{"formula": "CoNiSi4", "sg": "P4/nmm", "case": "(100) surface, 3.8 Å film", "xc": "PBEsol", "mean distance to the nearest neighbour [Å]": 2.279, "distance between the film's outermost nuclei [Å]": 2.033, "shortest distance between two atoms [Å]": 2.259}
{"formula": "TiSnSe₄", "sg": "Pmn2₁", "case": "2D form, 1 layer", "xc": "rVV10", "density of states within about 0.2 eV of the Fermi level [states/eV per atom]": 0.240}
{"formula": "Th₂CoAu₃", "sg": "P6̄m2", "xc": "r2SCAN", "density [g/cm³]": 13.90, "mean distance to the nearest neighbour [Å]": 2.861, "lattice constant a [Å]": 4.650, "lattice constant c [Å]": 7.104, "mean distance from Au to its 3 nearest neighbours [Å]": 2.685, "mean distance from Co to its 3 nearest neighbours [Å]": 2.685}
{"formula": "Be₂Zn₃S₄Se", "sg": "R3m", "case": "neutral vacancy on the sulfur sublattice (site 4 of 4), 40-atom cell, from the pure elements", "xc": "SevenNet-l3i5 (machine-learned potential)", "formation energy [eV]": 3.7}
{"formula": "ordered Zr₀.₅Ti₀.₅Si", "sg": "Pmn2₁", "xc": "AM05", "density of states within about 0.2 eV of the Fermi level [states/eV per atom]": 0.311}
{"formula": "(110) TiSiGe surface", "sg": "F222", "case": "6.3 Å film", "xc": "PBE", "density of states within about 0.2 eV of the Fermi level [states/eV per atom]": 0.495}
{"formula": "(010) Ti₅CN₄ surface", "sg": "Immm", "case": "4.3 Å film", "xc": "PET-OMat-S (machine-learned potential)", "surface energy [J/m2]": 1.3}
{"formula": "GeSn₂N₄", "sg": "Pm", "case": "sulfur substituting for nitrogen (site 8 of 8), 1 in 16", "xc": "PBE", "calculated gap between filled and empty levels [eV]": 0.000}